With transition-state theory on rev-vdW-DF2//r2SCAN+rVV10, we obtain for the reaction O-H* + Ru(EtCp)2 → O-Ru(EtCp)* + EtCpH (Ru(EtCp)2 = bis(ethylcyclopentadienyl)ruthenium) on methylated amorphous SiO2 with 2.8 Si-CH3/nm² and 1.4 OH/nm² (model of SiOCH) (10 Pa gas pressure, 1.45 nm² cell) (remark: not checked against measurements; one patch of a glass that a learned potential made; the slab may have a lower form) a −kB d ln k_des/d(1/T) of the gaseous product at 250 °C of 1.50 eV and a common logarithm of k_des in s⁻¹ for the volatile product at 250 °C of 4.7.